With MACE-MPA-0 (machine-learned potential), we obtain for Pt3Se4S4 [R3, #146] (remark: doubtful: the cell and its end members may not have kept one structure) an excess enthalpy over a mechanical mixture of R-3 Pt3Se8 and R-3 Pt3S8 of 19.84 meV atom⁻¹.
With HSE06, we obtain for AgGaC4P2N2 [Cmm2, #35] a calculated energy band gap of 4.33 eV.